Calculations on HgBi2 (P-3m1) with r2SCAN+rVV10, from the Fermi surface yield a mean plasma frequency of 4.71 eV.
With r2SCAN+rVV10, we obtain for tetragonal TlAlSe2 (#140) a shear modulus of 17 GPa and a Young's modulus of 43 GPa.
Calculations on ilmenite-type ZnGeO3 (#148) with r2SCAN meta-GGA yield a bulk modulus of 196 GPa.
Calculations on triclinic Cs7Li4TlTa4O16 (#1) with r2SCANh, of the electrons alone, at long wavelengths yield a refractive index of 1.699 and a birefringence of 0.024.